First-principles data

Task: estimate the transition-state theory on rev-vdW-DF2//r2SCAN+rVV10 result for H2O adsorbed on a full inhibitor layer of iodoethane (bound by EtI → C2H5* + I*; 1.7 per nm²) on OH-terminated amorphous HfO$_{2}$ (6.7 OH nm⁻²) (1.19 nm² periodic slab, gas held at 10 Pa) (remark: r2SCAN+rVV10 missed its lab check on layers' densities and losses; one patch of a glass that a learned potential made).
Answer: log10 of the equilibrium fractional coverage by the intact molecule, ignoring reactions (250 °C) -5.9

Task: estimate the transition-state theory on ωB97M-V//r2SCAN+rVV10 result for dicarbonyl(methylcyclopentadienyl)(nitrosyl)molybdenum adsorbed on a full inhibitor layer of (dimethylamino)trimethylsilane (bound by SiMe3(NMe2) + H* → SiC3H9* + C2H7N; 2.8 per nm²) on OH-terminated amorphous SiO$_{2}$ (4.1 OH nm⁻²) (1.45 nm² periodic slab, gas held at 10 Pa) (remark: not checked against measurements; one patch of a glass that a learned potential made; the slab has a lower form; with estimated vibrations).
Answer: log10 of the equilibrium fractional coverage by the intact molecule, ignoring reactions (250 °C) -8.4

Task: estimate the transition-state theory on HSE06-D3(BJ)//r2SCAN+rVV10 result for HfCl4 adsorbed on a full inhibitor layer of octylphosphonic acid (bound by OctPO3H2 + NH2* → PC8H18O3* + NH3; 4.3 per nm²) on amorphous Si3N4 with 4.3 NH2 and 4.3 NH per nm² (1.16 nm² cell, gas at 10 Pa) (remark: not checked against measurements; one patch of a glass that a learned potential made; the slab has a lower form; with estimated vibrations).
Answer: log10 of the equilibrium fractional coverage by the intact molecule, ignoring reactions (250 °C) -8.8

Q: What does transition-state theory on rev-vdW-DF2//r2SCAN+rVV10 give for (cyclopentadienyl)tris(dimethylamido)zirconium adsorbed on a full inhibitor layer of aniline (bound by aniline → C6H6N* + ½ H2; 4.5 per nm²), less one molecule per cell, on pristine TiN(100) (1.78 nm² periodic slab, gas held at 10 Pa) (remark: not checked against measurements; with estimated vibrations)?
A: The log10 of the equilibrium fractional coverage by the intact molecule, ignoring reactions (250 °C) is -9.2.

Q: What does transition-state theory on rev-vdW-DF2//r2SCAN+rVV10 give for bis(acetylacetonato)dicarbonylruthenium adsorbed on clean Co(0001) (1.47 nm² periodic slab, gas held at 10 Pa) (remark: this method missed its lab check on desorption; crowded by its periodic images; the adsorbed molecule has a nearly broken bond)?
A: The log10 of the equilibrium fractional coverage by the intact molecule, ignoring reactions (250 °C) is -0.1.

Q: What does transition-state theory on rev-vdW-DF2//r2SCAN+rVV10 give for bis(ethylcyclopentadienyl)ruthenium adsorbed on a full inhibitor layer of (dimethylamino)trimethylsilane (bound by SiMe3(NMe2) + H* → SiC3H9* + C2H7N; 3.3 per nm²), less one molecule per cell, on Si0.5Ge0.5(100), with OH on each dimer's Si and H on its Ge, on alternate sides of the row (1.22 nm² cell, gas at 10 Pa) (remark: not checked against measurements; one random arrangement of the alloy; with estimated vibrations)?
A: The log10 of the equilibrium fractional coverage by the intact molecule, ignoring reactions (250 °C) is -7.1.

Q: What does transition-state theory on r2SCAN+rVV10 give for tricarbonyl(trimethylenemethane)ruthenium adsorbed on a full inhibitor layer of butylphosphonic acid (bound by BuPO3H2 + OH* → PC4H10O3* + H2O; 3.8 per nm²) on disordered RuO2 layer on Ru(0001), with 3.8 OH per nm² (a model of ruthenium's native oxide) (1.57 nm² cell, gas at 10 Pa) (remark: not checked against measurements; one patch of a glass that a learned potential made; with estimated vibrations)?
A: The log10 of the equilibrium fractional coverage by the intact molecule, ignoring reactions (250 °C) is -7.5.

Task: estimate the transition-state theory on r2SCAN+rVV10 result for tetrakis(dimethylamido)hafnium adsorbed on a full inhibitor layer of aniline (bound by aniline → C6H6N* + ½ H2; 3.9 per nm²) on clean Cu(100) (1.01 nm² periodic slab, gas held at 10 Pa) (remark: not checked against measurements; with estimated vibrations).
Answer: log10 of the equilibrium fractional coverage by the intact molecule, ignoring reactions (250 °C) -8.4

Q: What does transition-state theory on HSE06-D3(BJ)//r2SCAN+rVV10 give for MoCl5 adsorbed on a full inhibitor layer of 1,2-ethanedithiol (bound by ethanedithiol + OH* → C2H5S2* + H2O; 2.7 per nm²) on OH-terminated amorphous Al$_{2}$O$_{3}$ (7.2 OH nm⁻²) (1.11 nm² periodic slab, gas held at 10 Pa) (remark: not checked against measurements; one patch of a glass that a learned potential made; the reference layer relaxed to a lower form; the slab has a lower form; with estimated vibrations)?
A: The log10 of the equilibrium fractional coverage by the intact molecule, ignoring reactions (400 °C) is -3.7.

Q: What does transition-state theory on rev-vdW-DF2//r2SCAN+rVV10 give for MoF6 adsorbed on hydroxylated rutile SnO2(110), with 4.7 terminal OH and 4.7 bridging OH per nm² (1.29 nm² cell, gas at 10 Pa) (remark: not checked against measurements; includes a surface proton's move; sensitive to the slab's thickness)?
A: The log10 of the equilibrium fractional coverage by the intact molecule, ignoring reactions (250 °C) is -5.6.

Q: What does transition-state theory on optB88-vdW//r2SCAN+rVV10 give for MoO2Cl2 adsorbed on a full inhibitor layer of trimethoxy(propyl)silane (bound by Si(nPr)(OMe)3 + H* → SiC5H13O2* + CH4O; 2.0 per nm²) on amorphous WO$_{3}$ with 4.1 OH/nm² (model of the native oxide on W) (1.46 nm² periodic slab, gas held at 10 Pa) (remark: not checked against measurements; one patch of a glass that a learned potential made; with estimated vibrations)?
A: The log10 of the equilibrium fractional coverage by the intact molecule, ignoring reactions (400 °C) is -8.4.

Q: What does transition-state theory on optB88-vdW//r2SCAN+rVV10 give for (cyclopentadienyl)tris(dimethylamido)hafnium adsorbed on a full inhibitor layer of benzenethiol (bound by PhSH → C6H5S* + ½ H2; 1.9 per nm²) on clean Ru(0001) (1.57 nm² periodic slab, gas held at 10 Pa) (remark: not checked against measurements; with estimated vibrations)?
A: The log10 of the equilibrium fractional coverage by the intact molecule, ignoring reactions (250 °C) is -6.2.